DFT results

## LiTh2N3 in R-3m
r2SCAN results
cell volume per atom: 16.9 A^3/atom